DFT results

Within ωB97M(2) with measured sublimation enthalpies and rev-vdW-DF2's formation energy of the solid, the reaction 2 Ni(iPr-dad)2(g) + SiCl4(g) + 2 H2(g) → Ni2Si(s) + 4 iPr-dad(g) + 4 HCl(g) (iPr-dad: 1,4-diisopropyl-1,4-diazabutadiene) (remark: the same calculation in ωB97M-V missed its lab check) is found to have a reaction enthalpy at 298 K of 2.41 eV. Within ωB97M(2) with measured sublimation enthalpies, the reaction Mo(N(CH3)2)4(g) + 16/3 O3(g) → Mo(s) + 8 CO2(g) + 12 H2(g) + 2 N2(g) (remark: the same calculation in ωB97M-V missed its lab check) is found to have a reaction enthalpy at 298 K of -42.82 eV. the reaction 1/2 [Cu(Me-amd)]2(g) + [AlI3]2(g) + 5/2 H2(g) → CuAl2(s) + CH3CHNCH3(g) + HCN(g) + 6 HI(g) (Me-amd: N,N'-dimethylacetamidinate) was studied in ωB97M(2) with measured sublimation enthalpies and rev-vdW-DF2's formation energy of the solid (remark: the same calculation in ωB97M-V missed its lab check), where its reaction enthalpy at 298 K equals 7.66 eV. Within ωB97M(2) with measured sublimation enthalpies, the reaction Ir(acac)(CO)2(g) + 3 NH3(g) → Ir(s) + 3 HCN(g) + 4 CO(g) + 13/2 H2(g) (acac: acetylacetonate) (remark: the same calculation in ωB97M-V missed its lab check) is found to have a reaction enthalpy at 298 K of 8.66 eV. the reaction 3 IrCl(CO)3(g) + 13/2 SiH3N(CH3)2(g) → Ir3Si5(s) + 13/2 CH3NCH2(g) + 3/2 SiCl2(g) + 9 CO(g) + 13 H2(g) was studied in ωB97M-V with measured sublimation enthalpies and rev-vdW-DF2's formation energy of the solid (remark: this method missed its lab check), where its reaction enthalpy at 298 K equals 6.62 eV. Within ωB97M-V with measured sublimation enthalpies and rev-vdW-DF2's formation energy of the solid, the reaction MoI4(g) + 3/2 Si2H6(g) → MoSi2(s) + SiI4(g) + 9/2 H2(g) (remark: this method missed its lab check) is found to have a reaction enthalpy at 298 K of -4.85 eV. the reaction Ru(tmm)(CO)3(g) + 1/2 Si2H6(g) → RuSi(s) + 2 C2H4(g) + 3 CO(g) + 1/2 H2(g) (tmm: trimethylenemethane) was studied in ωB97M-V with measured sublimation enthalpies and rev-vdW-DF2's formation energy of the solid (remark: this method missed its lab check), where its reaction enthalpy at 298 K equals -0.29 eV. Within CCSD(T) with measured sublimation enthalpies, the balanced reaction Ru(CH₂CHCHCH₂)(CO)₃(g) + 11 O₃(g) ⟶ Ru(s) + 11 O₂(g) + 3 H₂(g) + 7 CO₂(g) is found to have a reaction enthalpy at 298 K of -40.77 eV.